Simulation summary

Calculations on CuInI4 (I-4) with r²SCAN+rVV10 yield an electrons per atom (filled shells, Cu 3d) of 9.8, a band centre from the valence band top (filled shells, Cu 3d) of -0.99 eV, an electrons per atom (filled shells, In 5s) of 1.1, a band centre from the valence band top (filled shells, In 5s) of -6.53 eV, an electrons per atom (filled shells, In 5p) of 1.6 and an electrons per atom (filled shells, I 5p) of 5.3. With r²SCAN+U, we obtain for Ti5V(PO4)6 (P1) an electrons per atom (filled shells, Ti 3d) of 2.1, a band centre from the valence band top (filled shells, Ti 3d) of -3.91 eV, an electrons per atom (filled shells, V 3d) of 3.1, a band centre from the valence band top (filled shells, V 3d) of -3.39 eV, an electrons per atom (filled shells, P 3p) of 1.0 and a band centre from the valence band top (filled shells, P 3p) of -7.88 eV. With r2SCAN, we obtain for Au2InGa2 (P63/mmc) an electrons per atom (filled shells, Ga 4s) of 1.3, a band centre from the Fermi level (filled shells, Ga 4s) of -6.22 eV, an electrons per atom (filled shells, Ga 4p) of 2.0 and a band centre from the Fermi level (filled shells, Ga 4p) of -3.80 eV. Calculations on VS2 (R-3m) with r²SCAN+rVV10 yield an electrons per atom (filled shells, V 3d) of 3.7, a band centre from the Fermi level (filled shells, V 3d) of -2.98 eV, an electrons per atom (filled shells, S 3p) of 4.4 and a band centre from the Fermi level (filled shells, S 3p) of -3.50 eV. With r²SCAN+rVV10, we obtain for RbSrTaSe4 (P21/m) an electrons per atom (filled shells, Rb 4p) of 6.0, a band centre from the valence band top (filled shells, Rb 4p) of -10.21 eV, an electrons per atom (filled shells, Ta 5d) of 3.7, an electrons per atom (filled shells, Se 4p) of 4.8 and a band centre from the valence band top (filled shells, Se 4p) of -1.68 eV. Calculations on BaSrAuI (R3m) with r²SCAN+rVV10 yield an electrons per atom (filled shells, Ba 5p) of 6.0, a band centre from the valence band top (filled shells, Ba 5p) of -14.34 eV, an electrons per atom (filled shells, Au 5d) of 9.8, a band centre from the valence band top (filled shells, Au 5d) of -4.80 eV, an electrons per atom (filled shells, I 5p) of 5.7 and a band centre from the valence band top (filled shells, I 5p) of -4.78 eV. With r2SCAN, we obtain for Ca3YAu4 (Im-3m) an electrons per atom (filled shells, Y 4d) of 2.3, a band centre from the Fermi level (filled shells, Y 4d) of -2.34 eV, an electrons per atom (filled shells, Au 5d) of 9.8 and a band centre from the Fermi level (filled shells, Au 5d) of -4.79 eV. With r²SCAN+rVV10, we obtain for C15H13Cl4N3Zn (Imm2) an electrons per atom (filled shells, N 2p) of 3.4, a band centre from the valence band top (filled shells, N 2p) of -5.71 eV, an electrons per atom (filled shells, H 1s) of 0.6, a band centre from the valence band top (filled shells, H 1s) of -6.11 eV, an electrons per atom (filled shells, Zn 3d) of 10 and a band centre from the valence band top (filled shells, Zn 3d) of -4.76 eV. With r2SCAN, we obtain for K2NbO3F (I4mm) an electrons per atom (filled shells, K 3p) of 6.0, a band centre from the valence band top (filled shells, K 3p) of -11.93 eV, an electrons per atom (filled shells, Nb 4d) of 2.5, a band centre from the valence band top (filled shells, Nb 4d) of -3.65 eV, an electrons per atom (filled shells, O 2p) of 4.9 and a band centre from the valence band top (filled shells, O 2p) of -2.22 eV. Calculations on TaPd6Au (P4/mmm) with r2SCAN yield an electrons per atom (filled shells, Ta 5d) of 3.6, a band centre from the Fermi level (filled shells, Ta 5d) of -3.39 eV, an electrons per atom (filled shells, Pd 4d) of 9.3, a band centre from the Fermi level (filled shells, Pd 4d) of -2.82 eV, an electrons per atom (filled shells, Au 5d) of 9.7 and a band centre from the Fermi level (filled shells, Au 5d) of -3.93 eV. With r2SCAN, we obtain for CaHf4N6 (Cmcm) an electrons per atom (filled shells, Hf 5d) of 2.0, a band centre from the valence band top (filled shells, Hf 5d) of -3.04 eV, an electrons per atom (filled shells, N 2p) of 4.3 and a band centre from the valence band top (filled shells, N 2p) of -2.38 eV. With r2SCAN, we obtain for eta-carbide-type Ti4Ir2O an electrons per atom (filled shells, Ti 3d) of 2.8, a band centre from the Fermi level (filled shells, Ti 3d) of -2.38 eV, an electrons per atom (filled shells, Ir 5d) of 7.9, a band centre from the Fermi level (filled shells, Ir 5d) of -3.42 eV, an electrons per atom (filled shells, O 2p) of 4.9 and a band centre from the Fermi level (filled shells, O 2p) of -7.17 eV.